DFT results

- alpha-aluminium oxide, interstitial Ru atom, charge +1, spin 1/2, about Ci symmetry, nucleus: Ru with 6 O at 2.08 to 2.23 Å and 2 Al at 2.23 to 2.24 Å, part of the defect and with the most spin: r2SCAN on HSE06 geometries (remark: not checked against measurements; the sign means little, as η is near 1) quadrupole coupling eQVzz/h of ¹⁰¹Ru -122 MHz